{"formula": "BiGaTe₃ (bismuth gallium telluride)", "case": "nanosheet, in the unit cell of BiSbTe₃", "xc": "DFT-PBEsol", "remark": "doubtful", "VBM depth below vacuum [eV]": 4.51}
{"formula": "LaAlTa₂Se₈ (lanthanum aluminum tantalum selenide)", "sg": "C2, monoclinic", "xc": "DFT-r2SCAN", "crystal density [g/cm3]": 6.070, "mean nearest-neighbour distance [Å]": 2.514, "unit-cell edge length a [Å]": 8.144, "lattice parameter b [Å]": 14.70, "lattice parameter c [Å]": 6.298, "conventional unit cell angle β [degrees]": 122.7}